First-principles data

heavily antimony-doped ZnTe (F-43m, 1.1×10²¹ dopant atoms/cm³ on 6.25% of the tellurium sites), periodic impurity array (q = 0), undoped r2SCAN+rVV10 latt. params., w/o SOC; TASK on r2SCAN geometries (remark: not checked against measurements); mean energy of the Sb p level in the valence band (above the valence band edge): -0.64 eV; bottom of the Sb p level in the valence band (above the valence band edge): -0.93 eV; top of the Sb p level in the valence band (above the valence band edge): -0.33 eV; filling of the Sb p level in the valence band: 100 %; share on Sb of the Sb p level in the valence band: 31 %